Calculated properties

According to r2SCAN+rVV10 shifted to the HSE06 gap, tetradymite-type Sb₂Te₂Se has a theoretical onset above band gap of 0.37 eV, an onset of direct absorption at 10 per μm of 1.13 eV, a direct absorption at 589 nm of 77 per μm and an efficiency of an ideal solar cell 0.5 μm thick by direct absorption of 6.2 %. At the r2SCAN shifted to the HSE06 gap level, Ce2ZrSe5 in Pnma shows a theoretical onset above band gap of 0.13 eV, an onset of direct absorption at 10 per μm of 2.66 eV, a direct absorption at 589 nm of 2.0 per μm and an efficiency of an ideal solar cell 0.5 μm thick by direct absorption of 28.5 %.